Calculated properties

- Zn2Pt9Zr (P4/mmm, tetragonal): r²SCAN avg. Bader charge (Zr) 1.95 e, avg. Bader charge (Pt) -0.39 e, avg. Bader charge (Zn) 0.78 e
- CuLaSe2 (P3m1, trigonal): r²SCAN+rVV10 electron effective mass for density of states calculations 3.0 m_e, N_C (300 K) 1.3e+20 cm⁻³, ΔE to next CB 1.10 eV, effective mass (holes) 0.69 m_e, m_h* (DOS) 1.3 m_e, effective valence band density of states (300 K) 3.6e+19 cm⁻³
- Sn2CuSeS3 (R-3m, rhombohedral): r²SCAN real part of the dielectric function at 633 nm 8.4, Im(ε) at 633 nm 5.2
- LiAcIrO5 (C2/c): r²SCAN m_e* at 6° from c 0.99 m_e, effective mass of conduction electrons along a direction inclined 6° to the reciprocal lattice vector a* 4.2 m_e, electron effective mass along b 13 m_e